HSE run on Zn2AlTaN4 in Pc finished: theoretical smallest direct band-gap energy Eg,dir = 4.53 eV, crystallographic density Dx = 6.80 g/cc, energy relative to the most stable decomposition products = -12 meV/atom
HSE run on Sn2GeRuS4 in Cc finished: theoretical smallest direct band-gap energy Eg,dir = 1.65 eV